formula & case & method & remark & ¹⁷O NMR quadrupolar coupling parameter C_Q [MHz] \\
\hline
amorphous InGaZnO4 of low density (5.24 g/cm³) & O atom (bonded to 1 In, 1 Ga and 1 Zn at 1.84 to 2.08 Å) (the higher in coupling of 2 such), defect-free, quenched sample 5 & LAK on r2SCAN geometries & such values missed their lab check; a learned potential made the glass & 4.06 \\